Calculated properties

At the a mean-field microkinetic model on RPBE//rev-vdW-DF2 (worse than guessing on published processes) level, thermal ALD of NbSi₂ on Si-terminated NbSi₂(10-12) using Nb(CH₃O)₅ and then Si₂H₆ (doses: 10 Pa for 2 s then 100 Pa for 10 s, with 5 s purges) (remark: this model missed its lab check; growth from the precursor alone may be false; the model has no sink for the precursor's carbon, so any that stays limits growth; saturation is unsure, as dense layers rebuild the surface; no growth of NbSi2; that may be false, as this functional puts deposition too far uphill) shows a net Nb GPC at 400 °C of 0.00 atoms/nm² and a net Si GPC at 400 °C of 0.00 atoms/nm².